Simulation summary

Compound	Symmetry	Case	Functional	Result
silicon (dopant: gallium, concentration: 10^19.85 atoms/cm³, growth temperature: 1200 °C)	-	-	VASP (PBEsol with hybrid band edges)	base-10 logarithm of the hole concentration per cm³ 19.85; acceptor energy level 0.0431 eV; supersaturation Δμ -0.110 eV
BaRh2	P63/mmc	(10-10)-oriented surface	DFT (r2SCAN)	surface formation energy 0.81 J m⁻²